Calculated properties

* BaMn2P2, (101)-oriented slab, roughly 11 angstroms thick: GGA-PBEsol density of states N(E) averaged over approximately E_F ± 0.2 eV 0.693 states/eV per atom, spin polarisation in the vicinity of the Fermi level -38.07 %, highest spin magnetic moment among all atomic sites 2.561 μ_B
* PtAgCuZn (Pmm2), (110) surface, 4.5 Å film: r2SCAN+D3(BJ)-ATM+SOC density of states N(E) averaged over approximately E_F ± 0.2 eV 0.385 states/eV per atom
* HfTiSi2 (P21/m), (110) surface, 6.0 Å film: r²SCAN density of states N(E) averaged over approximately E_F ± 0.2 eV 0.675 states/eV per atom
* (100)-oriented InNi2Ti2 surface (P42/mnm), 13.7-Å-thick slab: r²SCAN density of states N(E) averaged over approximately E_F ± 0.2 eV 0.839 states/eV per atom
* (110)-oriented AsMo surface (I41md), 4.7-Å-thick slab: GGA-PBE density of states N(E) averaged over approximately E_F ± 0.2 eV 0.788 states/eV per atom
* Cr2Te4V (C2/m): GGA-PBE density of states N(E) averaged over approximately E_F ± 0.2 eV 0.531 states/eV per atom, spin polarisation in the vicinity of the Fermi level 81.26 %, highest spin magnetic moment among all atomic sites 3.270 μ_B
* NiPd (R-3m): PW91 density of states N(E) averaged over approximately E_F ± 0.2 eV 1.587 states/eV per atom, average electron speed at the Fermi level 2.894 10⁵ m/s, spin polarisation in the vicinity of the Fermi level -75.50 %, highest spin magnetic moment among all atomic sites 0.785 μ_B
* (100)-oriented ordered PdGe0.5Si0.5 surface (Pmn21), 6.9-Å-thick slab: GGA-PBEsol density of states N(E) averaged over approximately E_F ± 0.2 eV 0.348 states/eV per atom
* (11-20)-oriented InPb surface (R-3m), 14.0-Å-thick slab: RPBE density of states N(E) averaged over approximately E_F ± 0.2 eV 0.527 states/eV per atom
* TaWS4 (Pm), sheet, 1 layer: r2SCAN+D3(BJ) density of states N(E) averaged over approximately E_F ± 0.2 eV 0.379 states/eV per atom
* (110)-oriented C5W6 surface (C2/m), 8.7-Å-thick slab: r²SCAN density of states N(E) averaged over approximately E_F ± 0.2 eV 0.326 states/eV per atom
* AuInSn (R-3m): r2SCAN+SOC density of states N(E) averaged over approximately E_F ± 0.2 eV 0.333 states/eV per atom